Computed values

the Bethe-Salpeter equation for an X-ray absorption spectrum (on r2SCAN's bands) gives Rb2RuNOF5 in I4mm a cross-section at the first peak of the O K edge by the Bethe-Salpeter equation of 6.48 Mb.

DFT-r2SCAN gives Sr2HfO4 in P42/ncm an energy of formation of -3.45 eV per atom.

DFT-HSE06 predicts that Ge3P5 in Cm has a computed least direct gap of 1.55 eV and a density of 3.00 g/cm³.

DFT-r2SCAN predicts that InSi2P in Pmn21 has an electronic permittivity of 11.12.